At the PBEsol+DMFT at 600 K with a fixed double counting level, WMoFe2 in R3m (double counting: fixed, bands: pbesol, kelvin: 600) shows a magnetic-ion character at the poorer band edge in DMFT, set to 0 if gapless or if a wide band determines the gap of 0.00 %. According to r2SCAN+DMFT at 600 K with a fixed double counting, Co2Ga5Li2Rh2 in R-3m has a magnetic-ion character at the poorer band edge in DMFT, set to 0 if gapless or if a wide band determines the gap of 0.00 %.